First-principles data

- hexagonal lanthanum(III) oxide (space group P-3m1, No. 164), substitutional germanium on the lanthanum site next to substitutional aluminum on the lanthanum site (Ge_La–Al_La), charge -1, C1 but nearly Cs symmetry, local vibrational mode: the 2nd highest of 4, mainly a stretch of O-Al: RPBE at r²SCAN's lattice (remark: its lab check passed, but had no case like this) harmonic vibrational frequency 644 1/cm
- amorphous In-Ga-O with In:Ga = 1:5, Ga atom (bonded to 4 O at 1.83 to 1.85 Å), defect-free, quenched sample 6: HSE06 on r²SCAN geometries (remark: such values missed their lab check; a learned potential made the glass) ⁷¹Ga NMR quadrupolar coupling parameter C_Q 5.6 MHz
- am-Ga₂O₃, O atom (bonded to 3 Ga; 3.53 Å from the defect) at interstitial H (charge -1; as a hydroxyl; nearest metals Ga at 2.5 Å, Ga at 2.5 Å, Ga at 2.7 Å, Ga at 2.9 Å and Ga at 3.1 Å): HSE06 on r²SCAN geometries (remark: such values missed their lab check; a learned potential made the glass; metals trap two of the electrons) C_Q(¹⁷O) 4.42 MHz
- SiC (carborundum) (space group P6₃mc, No. 186), C_i at the 90° Si-core Shockley partial in the basal plane, 4H polytype, Burgers vector 1/3⟨1-100⟩, line along ⟨11-20⟩, glide plane (0001), core structure: glide set, with the single-period reconstruction, one defect per 12.3 Å of line: r²SCAN (remark: not checked against measurements) Fermi level above the bulk VBM at which the defect at the core changes between charge states +1 and 0 1.08 eV, Fermi level above the bulk VBM at which the defect at the core changes between charge states 0 and -1 1.54 eV, ε(+2/+1) − E_VBM in the bulk 0.63 eV, ε(+1/0) − E_VBM in the bulk 1.13 eV, ε(0/-1) − E_VBM in the bulk 2.22 eV, ε(-1/-2) − E_VBM in the bulk 2.32 eV